- Ti on an Al site at the Σ9 (221)[1-10] symmetric tilt grain boundary of CsCl-structured NiAl, Al-site substitution at the site of greatest compression, GB area per solute 0.74 nm²: DFT (r2SCAN) (remark: not checked against measurements) E_seg vs. substitutional solute in bulk NiAl (E_seg < 0: segregation favored) -0.19 eV